YIrP (P-6m2) | r2SCAN meta-GGA | volume 18.9 Å³/atom
trigonal CdSbAsO6 (P312, trigonal) | a calculation of effective masses (r²SCAN on HSE06's structure, without spin-orbit coupling) | mean hole mass 4.73 mₑ | density-of-states mass of the electrons 0.28 mₑ | electron mass in the lightest direction 0.26 mₑ | electron mass in the heaviest direction 0.32 mₑ | electrons' distance to the next band at their edge 3.76 eV | density-of-states mass of the holes 8.67 mₑ